{"formula": "bare Cu(111) versus AlN(0001), with NH2 on three in four of the top Al atoms and NH3 on the rest", "case": "initial uptake of dimethylbis(methylcyclopentadienyl)hafnium with no inhibitor, precursor at 10 Pa", "xc": "transition-state theory on optB88-vdW//r2SCAN+rVV10 (no better than guessing on published processes)", "remark": "r2SCAN+rVV10 missed its lab check on sticking probabilities; first steps on ideal surfaces, not a film's selectivity; the limits are for a further step that takes 1 s or no time; this approach missed its lab check on selectivity; uptake on AlN is rough; uptake on Cu(111) may be too high", "minimum log10 ratio of the uptake rate on Cu(111) to that on AlN at 150 °C": 11.5, "minimum log10 ratio of the uptake rate on Cu(111) to that on AlN at 250 °C": 9.6, "minimum log10 ratio of the uptake rate on Cu(111) to that on AlN at 350 °C": 8.3, "maximum log10 ratio of uptake rates, Cu(111) over AlN, at 150 °C (upper bound)": 19.6, "maximum log10 ratio of uptake rates, Cu(111) over AlN, at 250 °C (upper bound)": 15.8, "maximum log10 ratio of uptake rates, Cu(111) over AlN, at 350 °C (upper bound)": 13.2}